Calculated properties

Crystal & Symmetry & Theory & Result \\
\hline
tetragonal Cr1 I4 K2 & I4/mmm & r2SCAN+U+rVV10 & Cr quadrupolar coupling constant C$_Q$ (absolute value) 8.05 MHz; highest NQR transition frequency for Cr 4.02 MHz \\
BaRuRhAs2 & I-4m2 & DFT (r2SCAN) & As quadrupolar coupling constant C$_Q$ (absolute value) 31.3 MHz; highest NQR transition frequency for As 17.9 MHz \\
hexagonal Al3 Ir1 La2 & P6$_3$/mmc & DFT (r2SCAN) & Al quadrupolar coupling constant C$_Q$ (absolute value) 7.67 MHz; highest NQR transition frequency for Al 2.27 MHz \\
tetragonal Ag4 In1 Sn3 Sr2 & P$\bar{4}$m2 & DFT (r2SCAN) & In quadrupolar coupling constant C$_Q$ (absolute value) 137 MHz; highest NQR transition frequency for In 22.9 MHz \\
RbCuO & I4/mmm & DFT (r2SCAN) & Cu quadrupolar coupling constant C$_Q$ (absolute value) 49.1 MHz; highest NQR transition frequency for Cu 24.6 MHz; principal EFG component V$_{zz}$ at the O site -5.83 ×10²¹ V/m²; quadrupole asymmetry parameter for oxygen 0.14; O quadrupolar coupling constant C$_Q$ (absolute value) 3.61 MHz; highest NQR transition frequency for O 1.08 MHz \\
NbPd5Zn & P4/mmm & DFT (r2SCAN) & Zn quadrupolar coupling constant C$_Q$ (absolute value) 4.19 MHz; highest NQR transition frequency for Zn 1.26 MHz \\
monoclinic Pd8 Sb1 V2 & C2/m & DFT (r2SCAN) & Sb quadrupolar coupling constant C$_Q$ (absolute value) 120 MHz; highest NQR transition frequency for Sb 32.9 MHz \\
rhombohedral Co2 Cu1 Ga1 Sc4 & R$\bar{3}$m & DFT (r2SCAN) & Cu quadrupolar coupling constant C$_Q$ (absolute value) 0.973 MHz; highest NQR transition frequency for Cu 0.487 MHz; principal EFG component V$_{zz}$ at the Ga site -0.59 ×10²¹ V/m²; quadrupole asymmetry parameter for gallium 0.00; Ga quadrupolar coupling constant C$_Q$ (absolute value) 2.45 MHz; highest NQR transition frequency for Ga 1.22 MHz \\
rhombohedral Ca1 Cu1 Ga1 Pd1 & R3m & DFT (r2SCAN) & Pd quadrupolar coupling constant C$_Q$ (absolute value) 162 MHz; highest NQR transition frequency for Pd 48.7 MHz; principal EFG component V$_{zz}$ at the Cu site 6.62 ×10²¹ V/m²; quadrupole asymmetry parameter for copper 0.00; Cu quadrupolar coupling constant C$_Q$ (absolute value) 35.2 MHz; highest NQR transition frequency for Cu 17.6 MHz \\
tetragonal Ca1 Mg1 Pd6 & P4/mmm & DFT (r2SCAN) & Mg quadrupolar coupling constant C$_Q$ (absolute value) 0.488 MHz; highest NQR transition frequency for Mg 0.146 MHz \\
SrV(BO3)2 & P-1 & r2SCAN+U & V quadrupolar coupling constant C$_Q$ (absolute value) 8.71 MHz; highest NQR transition frequency for V 1.85 MHz; principal EFG component V$_{zz}$ at the B site 2.73 ×10²¹ V/m²; quadrupole asymmetry parameter for boron 0.19; B quadrupolar coupling constant C$_Q$ (absolute value) 2.68 MHz; highest NQR transition frequency for B 1.35 MHz \\
La3AlTiSe7 & P63 & r2SCAN+rVV10 & Al quadrupolar coupling constant C$_Q$ (absolute value) 0.754 MHz; highest NQR transition frequency for Al 0.223 MHz; principal EFG component V$_{zz}$ at the Ti site -2.79 ×10²¹ V/m²; quadrupole asymmetry parameter for titanium 0.26; Ti quadrupolar coupling constant C$_Q$ (absolute value) 16.7 MHz; highest NQR transition frequency for Ti 3.55 MHz \\